Computed values

compound & space group & method & result \\
\hline
monoclinic Sc4SbSe2S & #10 & r2SCAN & field gradient Vzz (Sb) 1.45 ×10²¹ V/m²; field gradient's asymmetry (Sb) 0.58; quadrupole coupling size (Sb) 19.1 MHz; highest NQR line (Sb) 5.41 MHz; field gradient Vzz (S) -1.23 ×10²¹ V/m²; field gradient's asymmetry (S) 0.16 \\
YHf3Fe8 & R3m & r2SCAN & states at the Fermi level per eV per atom of its element (Y 4d) 0.35; states at the Fermi level per eV per atom of its element (Hf 5d) 0.48; states at the Fermi level per eV per atom of its element (Fe 3d) 0.38 \\